formula & system & functional & a_iso(¹⁴N) [MHz] & ¹⁴N dipolar HFCC A_dip (A∥ = A_iso + 2A_dip) [MHz] & ¹⁴N quadrupole coupling constant e²qQ/h [MHz] & atomic spin population (Voronoi partitioning) [electrons] \\
\hline
aluminium nitride & defect pair of a Mg-on-Al substitution and a Ge-on-Al substitution, charge +1, spin 1/2, about Cs symmetry, nucleus: N with 4 Al at 1.89 to 1.90 Å, 2.9 Å from the atom with the most spin, mean of 2 alike & PBEsol on HSE06 geometries & 1.38 & 3.06 & 0.36 & 0.059 \\